r2SCAN+rVV10 gives SiH2(NEt2)2 adsorbed on bare Ir(111) (coverage 0.63 per nm², intact) (remark: this method missed its lab check; at best metastable, as a reacted form is lower in r2SCAN+rVV10) an adsorption energy (negative if bound) of -1.68 eV.
HSE06 on r2SCAN geometries gives migration of the Al interstitial in titanium diboride (TiB2) (P6/mmm) (remark: not checked against measurements; a hybrid on so coarse a k-mesh is unreliable in a metal) a migration barrier (within the (001) plane) of 2.66 eV.
LAK on r2SCAN geometries gives an O atom (bonded to 1 In and 3 Zn; 2.46 Å from the defect) at an O vacancy holding one H (charge +1; as H on metal; the missing O was bonded to 1 Ga and 2 Zn; nearest metals Ga at 1.7 Å, Zn at 1.8 Å, Zn at 2.4 Å, Zn at 3.3 Å and Zn at 3.4 Å) in InGaZnO4 (amorphous, low density, 5.53 g/cm³) (remark: such values missed their lab check; a learned potential made the glass) a quadrupole coupling C_Q of ¹⁷O of -3.25 MHz.
HSE06 ΔSCF on r2SCAN geometries predicts that F on O's site next to Ga on Al's site in α-Al2O3 (R-3c) (charge -1, atom: Ga with 5 O at 2.02 to 2.49 Å and 1 F at 2.31 Å, part of the defect) (remark: such values missed their lab check, which had only other elements) has a core-level Ga 2p binding-energy shift (relative to Ga on Al's site at charge 0) of -2.52 eV.
scalar-relativistic LDA gives a free pair of neutral niobium and thallium atoms (lowest electronic state found, relative to the separate atoms) (remark: not checked against measurements; lacks spin-orbit coupling, which matters here) an interaction energy (1.8 Å apart) of 9.144 eV, an interaction energy (2 Å apart) of 2.829 eV, an interaction energy (2.2 Å apart) of -0.415 eV, an interaction energy (2.4 Å apart) of -1.835 eV and an interaction energy (2.6 Å apart) of -2.341 eV.
DD-PBE0 on HSE06 geometries gives Zn on Si's site in 4H-SiC (P63mc) (4H polytype, charge +1, spin 3/2, on the hexagonal site of Si, about C3v symmetry, nucleus: C with 3 Si at 1.87 Å and 1 Zn at 2.08 Å, with the most spin, mean of 4 alike) an isotropic ¹³C hyperfine coupling a of 9.48 MHz, an axial ¹³C hyperfine coupling b (A∥ = a + 2b) of 11.1 MHz and a net spin on the atom (in its Voronoi cell) of 0.394 electrons.
HSE gives wurtzite GaN with Er on 33.3% of the cation sites (stress-free, one quasi-random Ga32Er16N48 cell, single domain) (remark: the same calculation in r2SCAN+rVV10 missed its lab check) a piezoelectric constant d33 of 14.3 pm/V, a piezoelectric constant d31 of -6.0 pm/V, a piezoelectric constant d15 of -4.4 pm/V and a piezoelectric constant d33,f of a clamped film (along c) of 7.94 pm/V.
HSE gives a missing Si atom in zinc-blende Si0.5Ge0.5 (F-43m) (an ordered alloy, charge -3, spin 1/2, about C2v symmetry, nucleus: Ge with 4 Si at 2.41 to 2.43 Å, 4.18 Å from the atom with the most spin, mean of 2 alike) (remark: rough, as it's sensitive to the k-mesh; the isotropic part lacks core polarization) a principal ⁷³Ge hyperfine value (smallest in size) of -9.65 MHz, a principal ⁷³Ge hyperfine value (middle in size) of -9.98 MHz and a principal ⁷³Ge hyperfine value (largest in size) of -15.0 MHz.